First-principles data

Formula; Symmetry; Case; Theory; Substitution energy [eV]
Co₃Fe₅; R3̄m; Ru_Fe center (next to 5 Co and 3 Fe), 1-in-20 replacement; DFT (PBEsol); 0.91